Within SCAN, ZnSiAs<sub>2</sub> [R3m, rhombohedral] (at p = 4.5 GPa) is found to have a calculated E<sub>gap</sub> of 0.00 eV. In experiments on ZnSiAs2 (I-42d) at ambient pressure, the band gap is 1.74 eV. Within HSE06+D3(BJ), GaTe [R-3m] (+1.5% uniaxial strain along [11-20]) is found to have a calculated E<sub>gap</sub> of 0.40 eV. When unstrained GaTe (phase not stated) is measured, the band gap is 1.65 eV (direct). Within GGA-PBEsol, BaZnO<sub>2</sub> [R-3m, rhombohedral] (at p = 1 GPa) is found to have a calculated E<sub>gap</sub> of 2.40 eV. elpasolite Cs2KAlF6 [Fm-3m] was studied in DFT-LDA, where its calculated E<sub>gap</sub> equals 7.35 eV. VZrTa<sub>2</sub>Ge<sub>2</sub> [I4mm, tetragonal] was studied in HSE06 hybrid DFT, where its calculated E<sub>gap</sub> equals 0.00 eV. Within HLE17, CaSc2ZrO6 [R3] (+1.2% shear strain between [11-20] and [0001]) is found to have a calculated E<sub>gap</sub> of 4.59 eV. Within evGW@r²SCAN, K<sub>4</sub>SSe [P4/mmm, tetragonal] is found to have a calculated E<sub>gap</sub> of 4.68 eV. Within HSE06 hybrid DFT, TaWNb<sub>2</sub>C<sub>4</sub> [P3m1, trigonal] is found to have a calculated E<sub>gap</sub> of 0.00 eV. Within HSE06 hybrid DFT, PdIn [Pm-3m] is found to have a calculated E<sub>gap</sub> of 0.00 eV. Experiment gives it a band gap of 0 eV (B2, a metal, no gap). Within DFT-LDA, NaCaLaF<sub>6</sub> [P3, trigonal] (-3% equibiaxial strain in (0001)) is found to have a calculated E<sub>gap</sub> of 7.02 eV. TiNbNi<sub>2</sub>Zn<sub>2</sub> [P-3m1, trigonal] (at p = 10 GPa) was studied in r²SCAN+SOC, where its calculated E<sub>gap</sub> equals 0.00 eV. Mo<sub>4</sub>IrPt<sub>3</sub> [Amm2, orthorhombic] was studied in HSE03+SOC, where its calculated E<sub>gap</sub> equals 0.00 eV. Within MS-B86bl, Ca<sub>3</sub>STe<sub>2</sub> [P-3m1, trigonal] is found to have a calculated E<sub>gap</sub> of 1.90 eV. Pb<sub>4</sub>SnSe<sub>2</sub>Te<sub>3</sub> [R3m, rhombohedral] was studied in HSE06 hybrid DFT, where its calculated E<sub>gap</sub> equals 0.70 eV. Al<sub>5</sub>P<sub>2</sub>As<sub>3</sub> [I-4m2, tetragonal] was studied in PBE0, where its calculated E<sub>gap</sub> equals 2.77 eV. Within CAM-B3LYP, LaTeF [R-3m, rhombohedral] is found to have a calculated E<sub>gap</sub> of 4.36 eV. Within DFT-LDA, Sb<sub>3</sub>AlNAs<sub>3</sub> [Cm, monoclinic] (+3% equibiaxial strain in (001)) is found to have a calculated E<sub>gap</sub> of 0.00 eV. Within MVS, CuAgHgSnSe<sub>2</sub>Te<sub>2</sub> [C2, monoclinic] (-0.8% equibiaxial strain in (010)) is found to have a calculated E<sub>gap</sub> of 0.40 eV. Within r²SCAN+D3(BJ), Mg<sub>5</sub>S<sub>2</sub>Te<sub>3</sub> [I-4m2, tetragonal] (applied [110]–[001] shear of +3.6%) is found to have a calculated E<sub>gap</sub> of 2.96 eV. Al<sub>2</sub>CO [P-4m2, tetragonal] ((001) biaxial strain, ε<sub>∥</sub> = +4.5%, ε<sub>⊥</sub> = 0) was studied in revM11, where its calculated E<sub>gap</sub> equals 7.50 eV. Within r²SCAN+D3(BJ)-ATM, CdZn<sub>4</sub>S<sub>3</sub>Se<sub>2</sub> [R3m, rhombohedral] is found to have a calculated E<sub>gap</sub> of 1.74 eV. Within HSE06+D3, Hf<sub>2</sub>PtS<sub>6</sub> [P-3m1, trigonal] (uniaxial strain ε = +1% along [11-20]) is found to have a calculated E<sub>gap</sub> of 1.53 eV. Sc<sub>2</sub>InAl<sub>2</sub>N<sub>5</sub> [C2/m, monoclinic] was studied in HISS, where its calculated E<sub>gap</sub> equals 3.67 eV. cubic BaSi<sub>2</sub> was studied in HSE06 hybrid DFT, where its calculated E<sub>gap</sub> equals 0.37 eV. As measured, BaSi2 (phase not stated) has a band gap of 1.3 eV (approximate value). Within r²SCAN+SOC, YNbS4 [P2/c] (on the lattice of LaNbS4) is found to have a calculated E<sub>gap</sub> of 1.07 eV. Within SCAN, HfZrMo<sub>2</sub> [Fm-3m, cubic] is found to have a calculated E<sub>gap</sub> of 0.00 eV. Within optB88-vdW, TiWVC3 [P3m1] is found to have a calculated E<sub>gap</sub> of 0.00 eV. Cd<sub>3</sub>Se<sub>2</sub>Te [Pmm2, orthorhombic] (keeping the Hg<sub>3</sub>Se<sub>2</sub>Te lattice) was studied in HSE06 hybrid DFT, where its calculated E<sub>gap</sub> equals 1.30 eV. Within DFT-LDA, C [Fd-3m, cubic] is found to have a calculated E<sub>gap</sub> of 4.18 eV. Experiment gives it a band gap of 5.5 eV (diamond, 298 K). Ba3SrTa2O9 [P-3m1] (+1.2% biaxial strain in the (10-10) plane) was studied in HISS, where its calculated E<sub>gap</sub> equals 5.78 eV. Within r2SCAN meta-GGA, Cu<sub>2</sub>FeCl<sub>4</sub> [I-42m, tetragonal] is found to have a calculated E<sub>gap</sub> of 0.62 eV. Within GW (G₀W₀@HSE06), Nowotny–Juza LiZnAs is found to have a calculated E<sub>gap</sub> of 1.74 eV. As measured, it has a band gap of 1.5 eV (direct).